MgIr4 (space group I4/m); r2SCAN meta-GGA; elastic constant (C11) 428 GPa; elastic constant (C12) 174 GPa; elastic constant (C13) 192 GPa; elastic constant (C33) 435 GPa; elastic constant (C44) 188 GPa; elastic constant (C66) 177 GPa
BaVOF5 (space group Pbcm); r2SCAN meta-GGA; elastic constant (C11) 52.4 GPa; elastic constant (C12) 15.5 GPa; elastic constant (C13) 18.5 GPa; elastic constant (C22) 51.8 GPa; elastic constant (C23) 28.1 GPa; elastic constant (C33) 77.4 GPa
RbCO2N4 (space group C2/c); r2SCAN meta-GGA; elastic constant (C11) 43.0 GPa; elastic constant (C12) 21.0 GPa; elastic constant (C13) 15.6 GPa; elastic constant (C22) 44.6 GPa; elastic constant (C23) 15.0 GPa; elastic constant (C33) 25.2 GPa
K2Cu2GeS4 (space group P2/c); r2SCAN meta-GGA; elastic constant (C44) 27.3 GPa; elastic constant (C55) 17.2 GPa; elastic constant (C66) 22.1 GPa; elastic constant (C15) 5.7 GPa; elastic constant (C25) -4.8 GPa; elastic constant (C35) -7.6 GPa